Within r2SCAN+rVV10, hexagonal Ti2AlC(0001) deposited on hexagonal AlN(0001)A is found to have a shortest interfacial contact distance of 1.96 angstrom and an interfacial dipole shift of -0.681 eV. Within r2SCAN+rVV10, Fm-3m Au(100) on Amm2 BaTiO3(100) is found to have a shortest interfacial contact distance of 2.52 angstrom and an interfacial dipole shift of 0.849 eV. Within r2SCAN+rVV10, tetragonal SrHBr(001) deposited on cubic Si(100) is found to have a shortest interfacial contact distance of 2.60 angstrom and an interfacial dipole shift of -0.707 eV. Within r2SCAN+rVV10, fcc Pt(100) deposited on C-type Lu2O3(100) is found to have a shortest interfacial contact distance of 2.03 angstrom and an interfacial dipole shift of 0.833 eV. Within r2SCAN+rVV10, α-Al(100) deposited on cubic HfO2(110), fit 4 is found to have a shortest interfacial contact distance of 1.86 angstrom and an interfacial dipole shift of 2.08 eV. Within r2SCAN+rVV10, tetragonal TiAl3(112) deposited on hexagonal AlN(11-20) is found to have a shortest interfacial contact distance of 1.98 angstrom and an interfacial dipole shift of 0.735 eV. Within r2SCAN+rVV10, cubic Nb3Ge(100) deposited on cubic NaF(100) is found to have a shortest interfacial contact distance of 2.21 angstrom and an interfacial dipole shift of 1.71 eV. C49 ZrSi2(010) deposited on cubic SrO(100), fit 2 was studied in r2SCAN+rVV10, where its shortest interfacial contact distance equals 1.79 angstrom and its interfacial dipole shift equals 3.03 eV. fluorite-type PtIn2(111) deposited on hexagonal MgTe(10-10) was studied in r2SCAN+rVV10, where its shortest interfacial contact distance equals 2.75 angstrom and its interfacial dipole shift equals -0.738 eV. hexagonal La(0001) deposited on cubic BAs(111)A, fit 3 was studied in r2SCAN+rVV10, where its shortest interfacial contact distance equals 2.66 angstrom and its interfacial dipole shift equals -1.50 eV. Within r2SCAN+rVV10, F-43m CuBr(110) on Pm-3m PbTiO3(110) is found to have a shortest interfacial contact distance of 1.92 angstrom and an interfacial dipole shift of 1.33 eV. Within r2SCAN+rVV10, orthorhombic Y4C5(010) deposited on hexagonal BN(0001), fit 2 is found to have a shortest interfacial contact distance of 1.67 angstrom and an interfacial dipole shift of 0.529 eV. Within r2SCAN+rVV10, hexagonal Tm(0001) deposited on hexagonal GaN(0001)A, fit 3 is found to have a shortest interfacial contact distance of 2.10 angstrom and an interfacial dipole shift of -2.33 eV. tetragonal HfSiS(001) deposited on cubic BeS(110), fit 2 was studied in r2SCAN+rVV10, where its shortest interfacial contact distance equals 3.32 angstrom and its interfacial dipole shift equals 0.00989 eV. Within r2SCAN+rVV10, P-62m TaN(10-10) on R-3c GaF3(01-12) is found to have a shortest interfacial contact distance of 2.06 angstrom and an interfacial dipole shift of -2.32 eV. CsCl-type TbZn(110) deposited on rhombohedral Al2O3(01-12) was studied in r2SCAN+rVV10, where its shortest interfacial contact distance equals 2.23 angstrom and its interfacial dipole shift equals 0.433 eV. Within r2SCAN+rVV10, fcc Au(111) deposited on orthorhombic GeSe(100) is found to have a shortest interfacial contact distance of 2.60 angstrom and an interfacial dipole shift of 0.683 eV. orthorhombic PtGe2(010) deposited on monoclinic HfO2(11-1) was studied in r2SCAN+rVV10, where its shortest interfacial contact distance equals 1.84 angstrom and its interfacial dipole shift equals 0.306 eV. Within r2SCAN+rVV10, hexagonal NbSi2(10-10) deposited on cubic BeS(110) is found to have a shortest interfacial contact distance of 2.39 angstrom and an interfacial dipole shift of -1.06 eV. Within r2SCAN+rVV10, Pbcn FeAl3Si2(001) on Fm-3m K2Te(110) is found to have a shortest interfacial contact distance of 2.58 angstrom and an interfacial dipole shift of 1.86 eV. Within r2SCAN+rVV10, cubic Laves phase NdPt2(100) deposited on cubic CaO(100) is found to have a shortest interfacial contact distance of 2.35 angstrom and an interfacial dipole shift of 2.59 eV. tetragonal SnO2(101) deposited on orthorhombic Si2N2O(100), fit 2 was studied in r2SCAN+rVV10, where its shortest interfacial contact distance equals 1.69 angstrom. Within r2SCAN+rVV10, pyrite-type CuS2(100) deposited on tetragonal Ba2OTe(001) is found to have a shortest interfacial contact distance of 3.29 angstrom and an interfacial dipole shift of 1.09 eV. fcc Pt(110) deposited on rock-salt CdO(100), fit 2 was studied in r2SCAN+rVV10, where its shortest interfacial contact distance equals 2.19 angstrom and its interfacial dipole shift equals 1.26 eV.